At the r2SCAN level, an N vacancy with added F near the interface of Si3N4 on the polar faces of GaN (3.4 Å into the amorphous Si3N4 from interface 1, the Ga face, (0001), of GaN against Si3N4) (remark: one site in one model; not checked against measurements) shows a F binding energy (positive if bound) relative to interstitial F 4.7 Å into amorphous Si3N4, Fermi level at the VBM of GaN of 4.39 eV, a fluorine binding energy relative to the interstitial 4.7 Å inside amorphous Si3N4, with the Fermi level at the middle of the GaN band gap (positive if bound) of 2.02 eV and a binding energy of F referenced to interstitial F (4.7 Å into the amorphous Si3N4), Fermi energy at the CBM of GaN, positive = bound of 1.16 eV.